Calculated properties

Within r2SCAN+U, F8 In1 Mo1 Na2 [#65] is found to have a magnetic moment of 0.2 Bohr magnetons per atom. Sr3Cr2TiO9 [C2] was studied in r2SCAN+U, where its magnetic moment equals 0.0 Bohr magnetons per atom. Cl4 Li1 Mn1 Rb1 [#11] was studied in r2SCAN+U+rVV10, where its magnetic moment equals 0.0 Bohr magnetons per atom. Br8 Ce1 In1 K2 [#10] was studied in r2SCAN+U, where its magnetic moment equals 0.1 Bohr magnetons per atom.